Calculated properties

PBEsol ΔSCF on r²SCAN+rVV10 geometries predicts that an N atom (in C4H12HfN2; bonded to 2 C and Hf, and to Hf of the surface) of the adsorbed product of the step O-H* + O-Hf(NMe2)3* → (O)2Hf(NMe2)2* + HNMe2 (earlier: Hf(NMe2)4 binds at O-H and loses NMe2 as HNMe2) on HfO2 (amorphous, 6.7 surface OH per nm²) (θ = 0.84 nm⁻²) (remark: not checked against measurements; one small patch, and a learned potential made the glass; the product may have lower forms) has a N 1s binding energy shift relative to N bonded to 2 C and one Hf in gas-phase TDMAH of -0.74 eV.